DFT-PBEsol run on tetragonal ScNdSi (space group I4/mmm) (remark: doubtful) finished: heat of formation = -0.5 eV per atom